{"compound": "AlHg₂ZnSr₂", "space_group": "#187", "method": "SG4", "density of states within about 0.4 eV of the Fermi energy [states/eV per atom]": 0.590}